{"compound": "phi-AgIn₂", "system": "(101) surface, 4.5 Å film", "method": "DFT (PBEsol)", "work function [eV]": 4.1}
{"compound": "HfTa2Si6", "system": "(001) film, about 13 Å thick ({0001} on the underlying hexagonal axes), with V for the outermost Si", "method": "DFT (PBE)", "work function [eV]": 5.0}